## RbY(SO4)2 (P2/c)
r2SCAN results
electron effective mass m*: 9.90 m_0

## C6H16Cl2N2Pd (Cc)
r²SCAN+rVV10 results
electron effective mass m*: 4.30 m_0

## SrYb(CN2)Cl2 (Cm)
r2SCAN results
electron effective mass m*: 0.51 m_0

## BiGaTe (Cm)
r²SCAN+rVV10 results
electron effective mass m*: 0.23 m_0

## scandium(III) selenide (C2/c)
r2SCAN results
electron effective mass m*: 0.43 m_0

## C4H3KO4 (Pbcm)
r²SCAN+rVV10 results
electron effective mass m*: 6.60 m_0

## Li6Nb2O7 (P-1)
r2SCAN results
electron effective mass m*: 1.10 m_0

## NaB3H8 (Pmmn)
r²SCAN+rVV10 results
electron effective mass m*: 0.69 m_0